Simulation summary

Q: What does DFT-PBEsol give for the band of the Hf-N stretch of N bonded to two C and Hf (mixed with the skeletal bend at N bonded to two C and Hf; the lower in wavenumber of 2 such; one mode per cell) at the reacting site after the step O-H* + HfCp(NMe2)3 → O-Hf(C5H5)(NMe2)2* + HNMe2 on α-cristobalite SiO2(101) slab bearing 4.9 single silanols (≡Si-OH) per square nanometer of surface (computational cell 1.6 nm² in area) (remark: such values missed their lab check in r2SCAN+rVV10; the product may have lower forms)?
A: The harmonic vibrational wavenumber ν̃ is 462 cm⁻¹.